## rhombohedral BiCa3O6 in R-3, (11-23) facet
r²SCAN results
surface energy: 0.58 J/m2

## corundum-type Mg4Ta2O9 in P-3c1, (0001) surface
r²SCAN results
surface energy: 1.23 J/m2

## cubic S3TeZn4 in P-43m, (110) facet
r²SCAN results
surface energy: 0.39 J/m2

## tetragonal Bi2Ga4GeTe in I-42m, (213) facet
r²SCAN+rVV10 results
surface energy: 0.66 J/m2

## Cs2PSe5 in P-1, (201) surface
r²SCAN+rVV10 results
surface energy: 0.22 J/m2

## MoSi2-type CuZr2, (101) facet
r²SCAN results
surface energy: 2.02 J/m2

## orthorhombic FeN2Zr4 in Cmcm, (021) facet
r²SCAN results
surface energy: 2.15 J/m2

## Hf2Zn in I4/mmm, (107) surface
r²SCAN results
surface energy: 1.96 J/m2

## alpha-quartz BeF2 in P3121, (01-11) surface
r²SCAN+U results
surface energy: 0.85 J/m2

## tetragonal GdLa2Si2 in P4/mbm, (111) facet
r²SCAN results
surface energy: 1.12 J/m2

## tetragonal Mo7Ti in P4/mmm, (211) facet
r²SCAN results
surface energy: 3.33 J/m2

## tetragonal Mn6PtRh in P4/mmm, (001) facet
r²SCAN results
surface energy: 1.82 J/m2

## CuZnAuSiTe4 in I-4, (110) surface
r²SCAN+rVV10 results
surface energy: 0.54 J/m2

## Sc8RuAg2 in C2/m, (010) surface
r²SCAN results
surface energy: 1.23 J/m2

## tetragonal In2Li5Mg in I4/mmm, (110) facet
r²SCAN results
surface energy: 0.68 J/m2

## cubic Cd4S3Te in P-43m, (331) facet
r²SCAN+rVV10 results
surface energy: 0.59 J/m2